At the BEEF-vdW on rescaled rev-vdW-DF2 geometries level, Rh in place of one Mo atom 2.1 Å below the Mo(110) surface (remark: the same calculation in rev-vdW-DF2 missed its lab check on pure metals) shows an energy to replace one molybdenum atom with rhodium using the elemental solids as reservoirs of 0.55 eV and an E_seg (vs. equivalent site 4.4 Å deep, negative when this site is preferred) of 0.01 eV.
According to r2SCAN+rVV10 on rescaled rev-vdW-DF2 geometries, Al in place of one Ru atom 2.1 Å below the Al/Ru-terminated RuAl(110) surface (remark: the same calculation in rev-vdW-DF2 missed its lab check on pure metals; the slab may have a lower magnetic state) has an energy to replace one ruthenium atom with aluminum using the elemental solids as reservoirs of -0.35 eV and an E_seg (vs. equivalent site 4.2 Å deep, negative when this site is preferred) of -0.54 eV.
According to rev-vdW-DF2, the Si-terminated CoSi2(111) slab with Br substituted at one Si site 6.1 Å below the surface (remark: this method missed its lab check on pure metals; the thin clean slab is slightly more stable with its upper planes slid) has a substitution energy of Br for Si (Br referenced to gas-phase HBr minus ½ H2, Si to solid Si) of 3.05 eV.
At the rev-vdW-DF2 level, N in place of one Co atom 0.1 Å below the Co/Si-terminated CoSi(100) surface (N relaxes off the site) (remark: this method missed its lab check on pure metals; the clean slab may be magnetic) shows a formation energy of substitutional N on the Co site relative to NH3(g) − 3/2 H2(g) and ferromagnetic Co(s) of 1.04 eV.
According to BEEF-vdW on rescaled rev-vdW-DF2 geometries, Ge_Mo defect 1.7 Å beneath the Si-terminated hexagonal MoSi2(10-11) surface (Ge shifts off the site during geometry optimization) (remark: the same calculation in rev-vdW-DF2 missed its lab check on pure metals) has an energy to replace one molybdenum atom with germanium using the elemental solids as reservoirs of 1.96 eV and an E_seg (vs. equivalent site 4.6 Å deep, negative when this site is preferred) of -2.79 eV.
At the r2SCAN+rVV10 on rescaled rev-vdW-DF2 geometries level, As occupying a single Si vacancy 1.4 Å below the MnP-type RhSi(011) surface with Si termination (lattice parameters b < a < c) (remark: the same calculation in rev-vdW-DF2 missed its lab check on pure metals) shows an E_form(As_Si) with respect to AsH3(g) − 3/2 H2(g) and solid Si of -0.11 eV and an E_seg (vs. equivalent site 4.2 Å deep, negative when this site is preferred) of -0.18 eV.
According to RPBE on rescaled rev-vdW-DF2 geometries, Br in place of one Rh atom 2.2 Å below the stepped Rh(211) surface (remark: the same calculation in rev-vdW-DF2 missed its lab check on pure metals) has a substitution energy of Br for Rh (Br referenced to gas-phase HBr minus ½ H2, Rh to solid Rh) of 3.28 eV and an E_seg (vs. equivalent site 4.5 Å deep, negative when this site is preferred) of -0.46 eV.
At the RPBE on rescaled rev-vdW-DF2 geometries level, Ag in place of one Si atom 2.5 Å below the Si-terminated tetragonal WSi2(112) surface (remark: the same calculation in rev-vdW-DF2 missed its lab check on pure metals) shows an energy to replace one silicon atom with silver using the elemental solids as reservoirs of 2.88 eV and an E_seg (vs. equivalent site 4.4 Å deep, negative when this site is preferred) of -0.12 eV.
According to BEEF-vdW on rescaled rev-vdW-DF2 geometries, Ga_Ni in NiSi(111) (Ni/Si-terminated, site depth 0.3 Å) (shortest axis b, longest axis c, gallium relaxes out of the lattice site) (remark: the same calculation in rev-vdW-DF2 missed its lab check on pure metals) has a formation energy of substitutional Ga on the Ni site relative to GaH3(g) − 3/2 H2(g) and ferromagnetic Ni(s) of -0.66 eV and an E_seg (vs. equivalent site 4.0 Å deep, negative when this site is preferred) of -1.60 eV.
According to RPBE on rescaled rev-vdW-DF2 geometries, Mg in place of one Al atom in the top plane of the Al-terminated Al3Ti(110) surface (remark: the same calculation in rev-vdW-DF2 missed its lab check on pure metals) has an energy to replace one aluminum atom with magnesium using the elemental solids as reservoirs of 0.37 eV and an E_seg (vs. equivalent site 5.4 Å deep, negative when this site is preferred) of -0.72 eV.
At the BEEF-vdW on rescaled rev-vdW-DF2 geometries level, C in place of one Si atom 5.1 Å below the Si-terminated C49-TiSi2(021) surface (axes a < c < b) (remark: the same calculation in rev-vdW-DF2 missed its lab check on pure metals; the real surface would probably be partly covered by its own adatoms) shows an E_sub (C from CH4(g) − 2 H2(g), Si to Si(s)) of 4.22 eV.
According to r2SCAN+rVV10 on rescaled rev-vdW-DF2 geometries, the Si-terminated NbSi2(10-12) slab with P substituted at one Si site 0.4 Å below the surface (remark: the same calculation in rev-vdW-DF2 missed its lab check on pure metals) has an E_form(P_Si) with respect to PH3(g) − 3/2 H2(g) and solid Si of -1.11 eV and an E_seg (vs. equivalent site 4.1 Å deep, negative when this site is preferred) of -0.71 eV.
According to RPBE on rescaled rev-vdW-DF2 geometries, Sb_Cu in Cu(110) (site depth 3.7 Å) (remark: the same calculation in rev-vdW-DF2 missed its lab check on pure metals) has an E_form(Sb_Cu) with respect to SbH3(g) − 3/2 H2(g) and solid Cu of -0.39 eV.
At the BEEF-vdW on rescaled rev-vdW-DF2 geometries level, C_W in W(110) (site depth 4.4 Å) (C shifts off the site during geometry optimization) (remark: the same calculation in rev-vdW-DF2 missed its lab check on pure metals) shows an E_sub (C from CH4(g) − 2 H2(g), W to W(s)) of 4.40 eV.
At the rev-vdW-DF2 level, substitutional Mo at the Ni site 0.2 Å below the Al/Ni-terminated NiAl(110) surface (remark: this method missed its lab check on pure metals) shows a ΔE for host + Mo(s) → host with Mo replacing one Ni + Ni(s, ferromagnetic) of 1.85 eV and an E_seg (vs. equivalent site 4.2 Å deep, negative when this site is preferred) of 0.10 eV.
According to RPBE on rescaled rev-vdW-DF2 geometries, O in place of one Al atom 4.0 Å below the Al-terminated Al3Ta(110) surface (O relaxes off the site) (remark: the same calculation in rev-vdW-DF2 missed its lab check on pure metals) has an energy to replace one aluminum atom with oxygen, using gaseous H2O minus H2 as the source and solid aluminum as the sink of 2.37 eV.
According to BEEF-vdW on rescaled rev-vdW-DF2 geometries, a single Cu-for-Ir substitution in the uppermost atomic plane of Ir(111) (remark: the same calculation in rev-vdW-DF2 missed its lab check on pure metals) has an energy to replace one iridium atom with copper using the elemental solids as reservoirs of 0.03 eV and an E_seg (vs. equivalent site 4.4 Å deep, negative when this site is preferred) of -0.60 eV.
According to r2SCAN+rVV10 on rescaled rev-vdW-DF2 geometries, Sn_Ru in Ru(10-10) (site depth 4.6 Å) (remark: the same calculation in rev-vdW-DF2 missed its lab check on pure metals) has a substitution energy referenced to solid α-Sn and solid Ru of 0.75 eV.
According to BEEF-vdW on rescaled rev-vdW-DF2 geometries, F-substituted θ-CuAl2(001) (Al-terminated, one Al → F, site depth 4.7 Å) (F shifts off the site during geometry optimization) (remark: the same calculation in rev-vdW-DF2 missed its lab check on pure metals) has a substitution energy of F for Al (F referenced to gas-phase HF minus ½ H2, Al to solid Al) of 0.32 eV.
According to RPBE on rescaled rev-vdW-DF2 geometries, Ni-terminated δ-Ni2Si(100) with I substituted for one Si atom 0.6 Å below the surface (shortest axis b, longest axis c, iodine relaxes out of the lattice site) (remark: the same calculation in rev-vdW-DF2 missed its lab check on pure metals; the clean slab may be magnetic) has a substitution energy of I for Si (I referenced to gas-phase HI minus ½ H2, Si to solid Si) of 0.20 eV.
According to r2SCAN+rVV10 on rescaled rev-vdW-DF2 geometries, Ti_Al in CoAl(110) (Al/Co-terminated, site depth 4.1 Å) (remark: the same calculation in rev-vdW-DF2 missed its lab check on pure metals; the slab may have a lower magnetic state) has an energy to replace one aluminum atom with titanium using the elemental solids as reservoirs of 0.07 eV.
According to rev-vdW-DF2, Nb in place of one Si atom 4.6 Å below the Si-terminated NiSi2(111) surface (remark: this method missed its lab check on pure metals) has an energy to replace one silicon atom with niobium using the elemental solids as reservoirs of 0.64 eV.
According to rev-vdW-DF2, In in place of one Co atom 4.0 Å below the ferromagnetic Co(0001) surface (remark: this method missed its lab check on pure metals) has a formation energy of substitutional In on the Co site relative to InH3(g) − 3/2 H2(g) and ferromagnetic Co(s) of -0.95 eV.
At the BEEF-vdW on rescaled rev-vdW-DF2 geometries level, S in place of one Rh atom 2.3 Å below the Al/Rh-terminated RhAl(110) surface (S relaxes off the site) (remark: the same calculation in rev-vdW-DF2 missed its lab check on pure metals) shows an energy to replace one rhodium atom with sulfur, using gaseous H2S minus H2 as the source and solid rhodium as the sink of 3.10 eV and an E_seg (vs. equivalent site 4.3 Å deep, negative when this site is preferred) of -0.77 eV.